We ran GGA-PBEsol on LaMg5Sr4 (space group No. 123) and found that its atomic volume is 34.0 Å3/atom. When a neutral Si vacancy (site 3 of 8) in Sn3Si8C3 (space group Cm) (42-atom cell, from the pure elements) is calculated with HSE (remark: doubtful: it includes the strain energy of another functional's geometry), the E_form is 0.66 eV. We ran SevenNet-l3i5+D3(BJ) (machine-learned potential) on a neutral indium-on-phosphorus antisite (In_P) (site 2 of 3) in AsIn2P (space group No. 25) (32-atom cell, μi = μi(pure element)) and found that its E_form is 1.69 eV. When the C2MoN2Zr3 (0 1 0) surface (space group No. 8) (8.0-Å-thick slab) is calculated with rev-vdW-DF2, the workfunction is 3.46 eV. When the (101) surface of Y5AuCu4 (space group P4/mmm) (10.2 Å film) is calculated with r²SCAN, the surface energy γ is 1.42 J m-2. We ran r²SCAN on Cd4S5Zn (space group No. 82) and found that its atomic volume is 24.1 Å3/atom. When Zn substituting for Ag in SrAg2GaSn (space group I4mm) (1 in 10) is calculated with HSE (remark: doubtful: it includes the strain energy of another functional's geometry), the energy of substitution is -0.12 eV. When the Au3Ti2 (1 0 0) surface (space group No. 129) (10.1-Å-thick slab) is calculated with r²SCAN, the density of states within about 0.2 eV of the Fermi energy is 0.633 states/eV per atom, the near-EF spin polarization is 13.13 % and the maximum site-projected spin moment is 1.082 Bohr magnetons. We ran GGA-PBEsol on CrRu5 (space group No. 8) and found that its density of states within about 0.2 eV of the Fermi energy is 0.910 states/eV per atom, its isotropic shear modulus μ (Hill approximation) is 199.0 GPa, its aggregate Young's modulus Y (VRH) is 498.3 GPa, its Poisson's ratio (Hill) is 0.252, its speed of sound (longitudinal, polycrystalline) is 7.118 km/s and its polycrystalline shear wave velocity is 4.099 km/s. When the (010) surface of ScHfGe4 (space group Amm2) (3.8 Å film) is calculated with GGA-PBEsol, the density of states within about 0.2 eV of the Fermi energy is 0.406 states/eV per atom. We ran GGA-PBEsol on platinum at the silver position (Pt_Ag) (next to 12 Ag) in Ag3Cu2 (space group No. 166) (1 of 21 replaced) and found that its energy of substitution is -0.10 eV. We ran vdW-DF2 on RbSbS2 (space group P-1) and found that its calculated widest band gap in the vicinity of the Fermi level is 1.609 eV and its calculated E_LUMO − E_HOMO is 1.609 eV.